When the Ru-decorated Σ7(321)/[-111] STGB in bcc-Mo (substituting for Mo, 5.38 solute atoms per nm²) is calculated with PBEsol + Landauer transport (remark: the same calculation in r2SCAN missed its lab check on pure metals' clean boundaries; the solute changed the boundary's structure; may not be converged), the change in specific resistance relative to the clean grain boundary is 0.126 fΩ m², the AR is 0.865 fΩ m², the mean probability of electron backscattering at the interface is 51.6 % and the area-normalized Landauer conductance is 0.5963 ×10¹⁵ S/m².
We ran LAK + Landauer transport on S at the Σ3 (111)[1-10] STGB of W (bcc) (interstitial, 1.44 solute atoms per nm²) (remark: the same calculation in r2SCAN missed its lab check on pure metals' clean boundaries; may not be converged) and found that its change in specific resistance relative to the clean grain boundary is -0.27 fΩ m², its AR is 1.41 fΩ m², its mean probability of electron backscattering at the interface is 50.9 % and its area-normalized Landauer conductance is 0.3615 ×10¹⁵ S/m².
We ran PBEsol + Landauer transport on Mg in the Σ19 (331)[1-10] symmetrical tilt grain boundary of fcc Cu (substituting for Cu, 3.59 solute atoms per nm²) (remark: the same calculation in r2SCAN missed its lab check on pure metals' clean boundaries; may not be converged) and found that its change in specific resistance relative to the clean grain boundary is -0.022 fΩ m², its AR is 0.230 fΩ m², its mean probability of electron backscattering at the interface is 21.0 % and its area-normalized Landauer conductance is 0.9143 ×10¹⁵ S/m².
When interstitial carbon at the asymmetric 35.4° Σ27 grain boundary (1 -4 1)/(-11 -4 5) in face-centred cubic iridium (site ranked 105 of 148 from the most stable by a learned potential, 1.06 solute atoms per nm²) is calculated with r²SCAN + Landauer transport (remark: this method missed its lab check on pure metals' clean boundaries), the change in specific resistance relative to the clean grain boundary is 0.061 fΩ m², the AR is 0.683 fΩ m², the mean reflection coefficient for electrons arriving from the (1 -4 1) grain is 58.6 %, the mean reflection coefficient for electrons arriving from the (-11 -4 5) grain is 57.7 % and the area-normalized Landauer conductance is 0.8516 ×10¹⁵ S/m².